Simulation summary

* InAl$_{5}$P$_{6}$ (P31m): optB88-vdW (remark: doubtful) mean electron mass 0.33 electron masses
* NbBiBa$_{2}$O$_{6}$ (Pmm2): rVV10 (remark: doubtful) mean electron mass 3.23 electron masses
* AlBiSc$_{2}$O$_{6}$ (R3), keeping the Sc$_{2}$InAlO$_{6}$ lattice: DFT-LDA mean electron mass 0.78 electron masses
* ordered In$_{0.25}$Ga$_{0.75}$Te (P3m1), biaxially strained by -0.8% in the (0001) plane: PBE+D3(BJ) (remark: doubtful: the gap is so narrow that the bands may be inverted) mean electron mass 0.32 electron masses